[DFT-r2SCAN] tetragonal Ba2Cu4SnSb3 (space group P-4m2, No. 115): Drude plasma energy ħΩ_p = 2.85 eV, Fermi-surface rms average of v_F = 4.73 ×10⁵ m/s, ρλ = 30.5 ×10⁻¹⁶ Ω m², plasma frequency along the direction where it is lowest = 2.09 eV, Drude plasma energy (maximum over directions) = 3.17 eV, resistivity scaling figure of merit ρλ for the best axis = 25.0 ×10⁻¹⁶ Ω m²
[r2SCAN+rVV10] orthorhombic SnSiP (space group Cmcm, No. 63): Drude plasma energy ħΩ_p = 4.45 eV, Fermi-surface rms average of v_F = 10.4 ×10⁵ m/s, ρλ = 27.4 ×10⁻¹⁶ Ω m², plasma frequency along the direction where it is lowest = 1.38 eV, Drude plasma energy (maximum over directions) = 6.52 eV, resistivity scaling figure of merit ρλ for the best axis = 13.6 ×10⁻¹⁶ Ω m²
[DFT-r2SCAN] rhombohedral Mg12Pd6Ga (space group R-3, No. 148): Drude plasma energy ħΩ_p = 4.52 eV, Fermi-surface rms average of v_F = 6.16 ×10⁵ m/s, ρλ = 15.7 ×10⁻¹⁶ Ω m², plasma frequency along the direction where it is lowest = 4.43 eV, Drude plasma energy (maximum over directions) = 4.56 eV, resistivity scaling figure of merit ρλ for the best axis = 15.4 ×10⁻¹⁶ Ω m²
[DFT-r2SCAN] triclinic YbPt(CO3)2 (space group P-1, No. 2): Drude plasma energy ħΩ_p = 0.67 eV, Fermi-surface rms average of v_F = 0.67 ×10⁵ m/s, ρλ = 87.4 ×10⁻¹⁶ Ω m², plasma frequency along the direction where it is lowest = 0.24 eV, Drude plasma energy (maximum over directions) = 0.99 eV, resistivity scaling figure of merit ρλ for the best axis = 41.7 ×10⁻¹⁶ Ω m²